- gas-phase reaction Si2H6 → SiH2(SiH3) + H: CCSD(T)//PBE0-D3(BJ) bond dissociation energy at 298 K (as an enthalpy) 371.6 kJ/mol
- amorphous In-Ga-Zn oxide (In:Ga:Zn = 1:3:2), Zn atom (bonded to 4 O and 1 H; to 4 O without the defect; 2.19 Å from the defect) at interstitial H (charge -1; as H on metal; nearest metals In at 1.8 Å, Zn at 2.2 Å, Zn at 2.9 Å, Zn at 2.9 Å and Ga at 3.1 Å): r²SCAN (remark: not checked against measurements; a learned potential made the glass; usually not the lowest form at this charge; includes a lasting rearrangement of the glass; without the cell's charged background, about 0.2 eV higher per unit of positive charge; with the core hole its sign may differ) initial-state Zn 1s core-level binding energy shift relative to the Zn average in the defect-free film 0.43 eV, Zn 1s binding energy shift without final-state effects, relative to the same atom in the absence of the defect -0.09 eV